formula & space group & case & theory & work function φ [eV] \\
\hline
Pd13B2 & P-1 & (011) face & DFT (r2SCAN) & 4.60 \\
Ta3Rh & Pm-3n & (221) face & DFT (r2SCAN) & 3.98 \\
titanium tin carbide MAX phase & - & (10-12) face & DFT (r2SCAN) & 3.39 \\
YPd3Ga2 & P6_3/mmc & (10-12) face & DFT (r2SCAN) & 3.70 \\
A15 Mo3Pt & Pm-3n & (321) face & r²SCAN+rVV10 & 4.36 \\
Sr4Te3 & R-3m & (01-18) surface & vdW-DF3-opt2 & 2.83 \\
Ba4InI3 & P2/c & (021) face & r²SCAN+rVV10 & 2.10 \\
FePt8 & I4/mmm & (301) surface & DFT (r2SCAN) & 5.51 \\